DFT results

1. *N(CH3)3 → *CH3N(CH2)CH3 + *H on the Al/Rh-terminated RhAl(110) facet: rev-vdW-DF2 C–H distance in the transition state, breaking bond 1.53 Å, magnitude of the imaginary frequency at the transition state in the rigid-slab approximation 981 cm⁻¹, Bader charge on the adsorbate in the transition state (net) -0.26 e, ZPE difference between transition state and initial state -0.17 eV
2. (110) bcc Mo/(001) B20 PdAl stack, bottom-to-top order, 20:6 surface-cell match, maximum strain 0.9%, 5° twist between close-packed rows of successive crystals: DFT-PBEsol (remark: the same calculation in r2SCAN missed its lab check; an idealized interface) work of adhesion between the lower Mo and the upper PdAl 3.13 J m⁻²
3. amorphous oxide of In and Ga in the atomic ratio 1:2, O atom (bonded to 2 In and 1 Ga; 3.27 Å from the defect) at interstitial H (charge -1; as H on metal; nearest metals In at 1.8 Å, Ga at 1.9 Å, Ga at 3.2 Å, In at 3.3 Å and Ga at 3.7 Å): LAK on r²SCAN geometries (remark: such values missed their lab check; a learned potential made the glass; usually not the lowest form at this charge) C_Q (e²qQ/h) of ¹⁷O 4.80 MHz
4. potassium graphite (KC8), relaxed using the r2SCAN functional, a the shortest axis and c the longest: LAK ρλ along the a axis at constant λ 14.6 ×10⁻¹⁶ Ω m², resistivity–mean free path product for transport along b, constant-λ approximation 14.6 ×10⁻¹⁶ Ω m², ρ₀λ product along c (constant mean free path approximation) 148 ×10⁻¹⁶ Ω m², ρ0λ from the directionally averaged conductivity in the constant-mean-free-path approximation 20.8 ×10⁻¹⁶ Ω m²
5. the transition state of the gas-phase ligand exchange MoO2F2 + SiH2Cl2 → MoO2ClF + SiH2ClF, singlet path: ωB97X-D3(BJ) unsigned imaginary frequency νi 156 cm⁻¹, q_Hirshfeld (first reactant fragment) -0.02 e
6. amorphous-phase InGaZnO4, O atom (neighbours In at 2.08 Å (which has 5 O), In at 2.08 Å (5 O), In at 2.18 Å (5 O); 2.66 Å from the defect) at an O vacancy (charge +1; the missing O was bonded to 2 In and 2 Zn; nearest metals Zn at 1.9 Å, In at 2.1 Å, In at 2.4 Å, Ga at 3.0 Å and Zn at 3.4 Å): LAK on r²SCAN geometries (remark: a learned potential made the glass; it may ionize in a larger cell; this form is never the stable one in HSE06) integrated s spin density within the atom's PAW sphere 0.005 electrons, l = 1 projected spin population in the atom's PAW augmentation sphere 0.041 electrons
7. otherwise H-covered (000-1) surface of 4H-SiC, reaction SiH2(g) + CH3* → CH2(SiH3)* (insertion in a surface bond) at a surface C atom, H on an adjacent C, 0.98 nm² surface cell: ωB97M-V//r²SCAN+rVV10 (remark: not checked against measurements) forward reaction barrier from the adsorbed state 1.09 eV, reverse activation barrier Ea(rev) 2.95 eV
8. Ir(111), with a quarter layer of O in fcc hollows (2×2), surface Ir atom (bonded to 9 Ir, and to I of the adsorbate; 1.2 Å below the adsorbate-free surface's top heavy atom) beside intact adsorbed HI, coverage 0.98 per nm²: PBEsol ΔSCF on r²SCAN+rVV10 geometries (remark: its lab check passed, but had no case like this; at best metastable, as a reacted form is lower) binding energy Eb of the iridium 4f7/2 level with respect to the Fermi energy after calibration to one experimental line 60.40 eV, Ir 4f7/2 binding energy shift relative to the substrate peak -0.41 eV
9. elementary step N2* → 2N* on Rh(111) with a F precoverage of 11.9 × 10¹⁴ atoms/cm², supercell area of 1.01 nm²: rev-vdW-DF2 (remark: this method missed its lab check on clean surfaces' barriers; the layer rearranges into a higher form than its reference, and a lower one may exist) activation energy from the adsorbed reactant 4.59 eV, reverse reaction barrier with respect to separately adsorbed products 3.36 eV, transition-state energy relative to the gas-phase reactant 4.09 eV, transition-state destabilisation relative to the clean surface, both energies referenced to the gas (positive = less stable) 2.53 eV
10. clean (110) surface of molybdenum, Cl atom (bonded to 3 Mo of the surface; one of 2 alike) of the adsorbed product of the step MoO2Cl* → MoO2* + Cl* (earlier: MoO2Cl2 dissociates at its bond to Cl), adsorbate coverage of 0.89 per nm²: PBEsol ΔSCF on r²SCAN+rVV10 geometries (remark: its lab check passed, but had no case like this; the product may have lower forms) binding energy Eb of the chlorine 2p3/2 level with respect to the Fermi energy after calibration to one experimental line 199.48 eV
11. ZrO2 (polar orthorhombic Pca2₁) doped with Gd on 12.5% of the cation sublattice and charge-balanced by vacancies on 3.12% of O sites, (111) thin film under 0% epitaxial strain, equal biaxial, one Zr28Gd4O62 SQS supercell, single-domain, Cartesian 1 along the longest lattice vector of the polar cell, 3 along +P with fluorite as the zero of polarization: r²SCAN+rVV10 (remark: not checked against measurements; a more distorted form of the stress-free polar phase is lower; functionals disagree widely) d33,f along the film normal -0.42 pm/V
12. added nitrogen atom in amorphous Ti42Si8N50, average over simulation cells, without tunneling correction: r²SCAN + harmonic transition-state theory (remark: not checked against measurements; the glass itself settled at a site, which makes this unsure; a most stable site has a host atom moved to another place, and a lower one may have been missed; exchange with the host's own atoms wasn't searched, and may be easier; for H in metallic glasses such barriers are mostly above the measured ones; a learned potential made the glass; may be off by several orders of magnitude) common logarithm of the diffusion coefficient D (m² s⁻¹) at 25 °C -63.0, common logarithm of the diffusion coefficient D (m² s⁻¹) at 100 °C -51.7, common logarithm of the diffusion coefficient D (m² s⁻¹) at 400 °C -31.6
13. bare α-Al2O3(0001), C atom (bonded to 3 H and N; one of 4 alike) of intact adsorbed W(NtBu)2(NMe2)2, coverage 0.73 per nm²: HSE06 ΔSCF on r²SCAN+rVV10 geometries (remark: not checked against measurements) core-level C 1s binding-energy shift (relative to C bonded to 3 H and N in gaseous W(NtBu)2(NMe2)2) -0.01 eV
14. 2H-WS2 (P63/mmc) with Nb on 2% of the W sites (3.7×10²⁰ cm⁻³), bulk layered crystal, periodic array of neutral dopants, at the undoped r2SCAN+rVV10 lattice, site symmetry -6m2: r²SCAN+rVV10 (remark: not checked against measurements) average bond length around Nb 2.449 Å, off-site displacement of the niobium atom 0.00 Å, average nearest-neighbor distance of the replaced atom in the undoped crystal 2.409 Å
15. gaseous ZnEt(NiPr2), name: (diisopropylamido)(ethyl)zinc: ωB97X-D3(BJ) distance from the zinc centre to a ligand carbon atom 1.942 Å, Zn–N distance 1.827 Å, bond angle ∠(C–Zn–N) 178 degrees
16. amorphous mixed oxide of indium, gallium and zinc in the atomic proportions 1:2:1, Zn atom (neighbours O at 1.96, 1.98, 2.01 and 2.07 Å; nearest metal In at 2.89 Å; 4.21 Å from the defect) at an O vacancy (charge +1; the missing O was bonded to 3 Ga; nearest metals Ga at 1.8 Å, Ga at 1.9 Å, Ga at 2.1 Å, Zn at 2.7 Å and Ga at 3.6 Å): DFT-r2SCAN (remark: not checked against measurements; a learned potential made the glass; the isotropic part lacks core polarization; this form is never the stable one in HSE06) ⁶⁷Zn isotropic hf coupling 12.7 MHz, ⁶⁷Zn hyperfine coupling Axx (smallest-magnitude principal value) 11.7 MHz, principal value of A(⁶⁷Zn) with the second-largest magnitude 12.1 MHz, principal value of A(⁶⁷Zn) with the largest magnitude 14.2 MHz